With RPBE on r2SCAN geometries, we obtain for hafnium diffusing by the vacancy mechanism in AlOs [Pm-3m, No. 221] (Hf_Os + V_Os start, lowest-energy pair with Hf on the Al site, rich limits from the elemental phases or spontaneous vacancy formation, competing phases ignored) (remark: the same calculation in r2SCAN missed its lab check; an upper bound; diffusion in real samples may be far faster) an activation energy of diffusion with equilibrium vacancies, Os-rich of 3.95 eV and an activation energy of diffusion with equilibrium vacancies, Al-rich of 3.22 eV.
Calculations on Al on Ni sites at the coincidence-matched interface of N-terminated wurtzite AlN(000-1) with NiAl(110) (minimum-energy site, 1 antisite/0.93 nm², supercell matching 8:11 surface cells, rotation θ = 12.4°, ε(AlN) = 3.7%, -2.7%) with r²SCAN (remark: an idealized interface, with no sites tried inside the AlN) yield a nearest-neighbor Al-Ni distance from the antisite atom of 2.40 Å, a minimum Al-Al interatomic distance measured from the antisite atom of 2.66 Å, a QTAIM charge of the Al antisite atom of 1.95 e and a Voronoi cell volume of the Al antisite atom of 12.1 Å3.
Calculations on an O atom (bonded to 2 Ga and 1 Zn; to 1 In, 2 Ga and 1 Zn without the defect; 2.80 Å from the defect) at interstitial H (charge +1; as a hydroxyl; nearest metals Ga at 2.5 Å, Ga at 2.6 Å, Ga at 2.6 Å, Zn at 2.7 Å and In at 2.8 Å) in amorphous mixed oxide of indium, gallium and zinc in the atomic proportions 2:3:1 with LAK on r2SCAN geometries (remark: such values missed their lab check; a learned potential made the glass; the sign means little, as η is near 1) yield an oxygen-17 quadrupolar coupling C_Q of -3.61 MHz.
Calculations on a Si dangling bond (backed by three O) near the interface of SiO2 on Si(001) under 1.5% biaxial compression (3.6 Å into the amorphous SiO2 from interface 2, total charge 0, reaction: Si• + H2 → Si-H + H) with r2SCAN+rVV10 (remark: one path at one site in one model; the same calculation in HSE06 missed its lab check) yield a forward barrier height of 0.46 eV, a reverse activation energy of 0.08 eV and a reaction energy (negative = exothermic) of 0.38 eV.
Calculations on Br bound to the Hf vacancy in hafnium(III) nitride (HfN) [Fm-3m, No. 225] with r²SCAN (remark: not checked against measurements; the small cell strains the interstitial, raising its energy) yield a log₁₀ c<sub>v</sub> for 50% Br trapping at 100 °C (c<sub>v</sub> in vacancies per host atom) of -68.6, a log₁₀ c<sub>v</sub> for 50% Br trapping at 400 °C (c<sub>v</sub> in vacancies per host atom) of -38.2 and a log₁₀ c<sub>v</sub> for 50% Br trapping at 800 °C (c<sub>v</sub> in vacancies per host atom) of -24.2.
With r2SCAN ΔSCF, we obtain for the titanium-nitrogen pair (Ti<sub>Hf</sub>–N<sub>O</sub>) in hafnium(IV) silicate (HfSiO<sub>4</sub>) [I4<sub>1</sub>/amd, No. 141] (charge +1, atom: N with 1 O at 1.51 Å, 1 Si at 1.77 Å, 1 Ti at 2.16 Å and 1 Hf at 2.30 Å, part of the defect) (remark: such values missed their lab check) a N 1s BE shift referenced to the nitrogen-on-oxygen defect with charge -1 of 4.55 eV, an initial-state term of ΔE<sub>B</sub>(N 1s) (reference: N on the O site, defect charge -1) of 4.55 eV and a N 1s XPS shift due to final-state effects (referenced to nitrogen substituting for oxygen in the -1 charge state) of 0.00 eV.
Calculations on interstitial hydrogen at the (10-12) twin boundary in TaN (WC structure type) (1 solute atom per 0.69 nm²) with RPBE (remark: not checked against measurements) yield a minimum segregation energy over all sites, referenced to an interstitial site in bulk TaN (negative = attractive) of -1.22 eV.
With HSE06 on r2SCAN+rVV10 geometries, we obtain for P42/nmc-phase Hf<sub>0.75</sub>Zr<sub>0.25</sub>O<sub>2</sub> whose cation sites are 6.25% La and whose O sites are 1.56% vacant, the vacancies compensating the dopant (zero external stress, random alloy modelled by one Hf<sub>23</sub>Zr<sub>7</sub>La<sub>2</sub>O<sub>63</sub> SQS) (remark: not checked against measurements; the tetragonal cell is distorted, and is tetragonal only on average) an offset of the highest occupied level from that of the polar Pca2_1 phase, aligned at the anions of 0.06 eV and a conduction band minimum relative to that of the polar Pca21 phase (aligned at the anions) of 0.39 eV.
Calculations on initially clean Ru(10-10) after adsorption of 4.4 Br atoms per nm² (0.92 nm² surface cell) with r2SCAN+rVV10 (remark: r2SCAN+rVV10's magnetism here may be an artefact) yield a mean net atomic charge (Bader) of added Br with 2 Ru neighbours of -0.36 e and an average Br-Ru distance for added Br with 2 bonded Ru neighbors of 2.516 Å.
With rev-vdW-DF2, we obtain for the band of the N-C stretch of CH2 bonded to C and N (mixed with the N-C stretch of CH3 bonded to N; one mode per cell) at the reacting site before the step O-Hf(NEtMe)(OH)2* + H2O → O-Hf(OH)3* + HNEtMe (earlier: Hf(NEtMe)4 binds at O-H and loses NEtMe as HNEtMe, then H2O replaces the grafted group's NEtMe with OH, releasing HNEtMe (twice)) on (101) surface of α-cristobalite SiO<sub>2</sub> with 4.9 Q³ silanols/nm² (cell area 1.6 nm²) a mean bond distance of the stretching bonds of 1.462 Å.
Calculations on wurtzite ZnO doped with In (8.33% of cation sites), charge-compensated by cation vacancies (4.17% of cation sites) (zero stress, one Zn<sub>42</sub>In<sub>4</sub>O<sub>48</sub> special quasirandom structure (SQS), single-domain) with HSE (remark: not checked against measurements) yield an e33 of 1.96 C m⁻², an e31 of -0.46 C m⁻², an e15 of -0.38 C m⁻² and an effective thin-film piezoelectric coefficient e<sub>31</sub>,f of -1.63 C m⁻².
With r2SCAN+rVV10, we obtain for a shorted Pt(111)/w-Al<sub>0.67</sub>Sc<sub>0.33</sub>N(0001)/Pd(111) stack, listed bottom/film/top (8 cation planes thick, ordered alloy with zigzag chains of the rarer cation, fcc Pt and fcc Pd strained to fit the film, abrupt single-domain model, polarized away from the top interface, at the interface that the polarization points toward) (remark: not checked against measurements) an interlayer spacing between the last cation layer of the film and the first electrode layer of 2.41 Å, a vertical buckling in the electrode's terminating layer at the interface of 0.10 Å, a net Bader charge on the half of the electrode adjacent to the interface of -5.28 e/nm², an average Bader charge of the film's outermost N atoms of -2.18 e and a maximum height of the film's N atoms above its outermost cation plane of -0.45 Å.